| Compound | Method | Remark | Step-foot adsorption energy, E_ads = E(slab+atom) − E(slab) − E(atom) [eV] |
|---|---|---|---|
| a single Al adatom at an A step (with a square microfacet), with W in every second site of its edge, of Al(111) | RPBE | the same calculation in r2SCAN+rVV10 missed its lab check on metal adatoms; the adatom is metastable, as it's lower once it enters or rearranges the surface; probably depends on the cell's size; the added element's arrangement is assumed | -3.501 |
| lone Fe adatom at a square-microfaceted A step on Os(0001) | r²SCAN+rVV10 | this method missed its lab check on metal adatoms | -5.618 |
| lone Zr adatom at a square-microfaceted A step on Pt(111) | PBEsol | the same calculation in r2SCAN+rVV10 missed its lab check on metal adatoms; the adatom is metastable, as it's lower once it enters or rearranges the surface | -9.986 |
| single Zr adatom at a close-packed step on the Nb(110) surface | PBEsol | the same calculation in r2SCAN+rVV10 missed its lab check on metal adatoms | -7.092 |